First-principles data

## Fr2AgBiBr3Cl3 (Fmm2)
r²SCAN results
remark: doubtful: the cell and its end members may not have kept one structure
alloy formation enthalpy from the Fm-3m parent compounds Fr2AgBiCl6 and Fr2AgBiBr6: 4.891 meV/atom